DFT results

| Formula | Symmetry | Case | Functional | Remark | Result |
|---|---|---|---|---|---|
| V2N | P-31m | Ge on V's site, rich limits set by the pure elements or spontaneous vacancies, ignoring other compounds | optB86b-vdW on r2SCAN geometries | not checked against measurements | solution energy (V-rich, Ge from bulk Ge) 3.42 eV; solution energy (N-rich, Ge from bulk Ge) 1.77 eV |
| (0001) face of beta-Si$_{3}$N$_{4}$ bearing 6.0 NH$_{2}$ and 6.0 NH species per square nanometre | - | C atom (in a molecule with no bond to the surface; bonded to 3 H and Hf) of intact adsorbed Hf(MeCp)2Me(OMe), coverage 0.67 per nm² | HSE06 ΔSCF on r2SCAN+rVV10 geometries | not checked against measurements | core-level C 1s binding-energy shift (relative to C bonded to 3 H and Hf in gaseous Hf(MeCp)2Me(OMe)) -0.93 eV |
| ZrC | Fm$\bar{3}$m | substitutional platinum on the zirconium site ($\mathrm{Pt_{Zr}}$) | r²SCAN | not checked against measurements | solution energy (against bulk Pt and bulk Zr) 5.16 eV |
| amorphous In-Ga-Zn oxide (In:Ga:Zn = 1:3:2) | - | O atom (bonded to 1 In and 3 Zn; to 1 In and 2 Zn without the defect; 2.77 Å from the defect) at interstitial H (charge -1; as H on metal; nearest metals Ga at 1.8 Å, Zn at 1.8 Å, Zn at 2.8 Å, In at 2.9 Å and Ga at 3.1 Å) | HSE06 on r2SCAN geometries | such values missed their lab check; a learned potential made the glass; usually not the lowest form at this charge | quadrupole coupling C_Q of ¹⁷O -2.97 MHz |
| CuAu-type GaInAs$_{2}$ | - | substitutional tantalum on the gallium site ($\mathrm{Ta_{Ga}}$), net spin 0 μB at charge +2 and 1 μB at charge +1 | r²SCAN | this method missed its lab check | transition level above valence band (+2/+1) 0.02 eV; transition level below conduction band (+2/+1) 0.28 eV |
| AlN | - | scandium–hydrogen defect pair ($\mathrm{Sc_{Al}}$–$\mathrm{H_{i}}$), net spin 1 μB at charge 0 and 0 μB at charge -1 | HISS | one charge is never the lowest (negative U) | mass-weighted displacement ΔQ between the charge states (0/-1) 1.49 amu^½ Å; largest displacement of an atom between the charge states (0/-1) 0.29 Å |
| bare Ag(111) substrate | - | ordered monolayer of the alkyne C12H5F17 (R-C≡CH → RCC* + ½ H2, R = 1H,1H,2H,2H-perfluorodecyl), 2.32 molecules per nm², 1 per cell | rev-vdW-DF2 | this kind of calculation missed its lab check; such changes were mostly too negative | change in work function on coating 0.05 eV |
| alpha-Al$_{2}$O$_{3}$ | R$\bar{3}$c | hafnium–vacancy defect pair ($\mathrm{Hf_{Al}}$–$\mathrm{V_{Al}}$), charge -2, atom: O with 2 Al at 1.75 to 1.85 Å and 1 Hf at 1.89 Å, 1.9 Å from the defect | HSE06 ΔSCF on r2SCAN geometries | such values missed their lab check | core-level O 1s binding-energy shift (relative to the perfect crystal) -1.14 eV |
| initially bare Si(100), with buckled dimers (p(2×2)), after adding 10.2 Cl per nm² | - | one impact of a neutral 25 eV Kr atom, incident along the normal, on a line that passes 1.55 Å from Cl 0.7 Å below the top and 1.81 Å from Cl 1.9 Å below the top, slab at 0 K | PBEsol on r2SCAN geometries | not checked against measurements; one trajectory, not a mean | lasting energy change (of the relaxed slab and whatever left it, at rest, over the untouched slab and the free projectile) 2.84 eV |
| orthorhombic Pca2_1 Hf$_{0.5}$Zr$_{0.5}$O$_{2}$:La (6.25% of cation sites) with compensating vacancies on 1.56% and additional uncompensated vacancies on 3.12% of the O sites | - | stress-free, one quasi-random Hf15Zr15La2O61 cell, uniform polarization reversal with the polar and spacer layers swapping roles | r2SCAN+rVV10 | not checked against measurements; an electronic state is unsure | spontaneous polarization (half the charge switched along c) 47.1 μC/cm² |
| a single Cr adatom on bare NiAl(110) | - | - | transition-state theory on r2SCAN+rVV10 | this method missed its lab check on barriers | rate per path of hopping in the second easiest direction (25 °C) 270000 s⁻¹; rate per path of hopping in the second easiest direction (100 °C) 6.5e+06 s⁻¹; rate per path of hopping in the second easiest direction (250 °C) 2.5e+08 s⁻¹; rate per path of hopping in the second easiest direction (400 °C) 1.8e+09 s⁻¹ |
| dissociation of adsorbed CH$_{3}$CH$_{2}$OH into adsorbed CH$_{3}$CH$_{2}$O and H on Rh(111) with 1.9 preadsorbed Cp ligands per nm² | - | 1.57 nm² cell | harmonic transition-state theory on RPBE//rev-vdW-DF2 | any barrier to entering the layer is left out | log10 of the reaction probability per collision from the gas (300 °C, if the layer doesn't block it) -12.2 |
| AlCpCl adsorbed on Al-terminated Ni2Al3(10-11) | - | - | RPBE//rev-vdW-DF2 | the same calculation in rev-vdW-DF2 missed its lab check | formation energy (against Al(s), CH4(g), HCl(g) and H2(g)) 4.87 eV |
| bixbyite In$_{2}$O$_{3}$ | Ia$\bar{3}$ | substitutional carbon on the oxygen site ($\mathrm{C_{O}}$), net spin 1 μB at charge +5 and 0 μB at charge +4, in a metastable form at charge +4 | r²SCAN | it has rearranged away from the named sites; one charge is never the lowest (negative U); the same atoms are lower as another defect; an unsure charge correction; such energies were too low in their lab check | vertical photoionization energy (electron release from charge +4) 1.61 eV |
| beta-Ga2O3 | C2/m | Li on Ga's site next to Ti on Ga's site, charge 0, spin 1/2, on the Ga site with 4 O at a mean 1.84 Å and the Ga site with 6 O at a mean 2.00 Å, about C1 symmetry, nucleus: Li with 4 O at 1.84 to 1.95 Å, part of the defect, 1.95 Å from the atom with the most spin | r2SCAN on HSE06 geometries | - | isotropic ⁷Li hyperfine coupling a -2.62 MHz; axial ⁷Li hyperfine coupling b (A∥ = a + 2b) 2.54 MHz; quadrupole coupling eQVzz/h of ⁷Li -0.15 MHz; net spin on the atom (in its Voronoi cell) -0.004 electrons |
| bare tetragonal SrTiO3(001), SrO-ended | - | ordered monolayer of the amine C6H7N (R-NH2 → RNH2*, R = phenyl), 4.95 molecules per nm², 3 per cell | rev-vdW-DF2 | this kind of calculation missed its lab check; such changes were mostly too negative; protons moved, so the layer isn't quite the equation's product | change in work function on coating (the step in the vacuum level, with no band bending) 1.60 eV |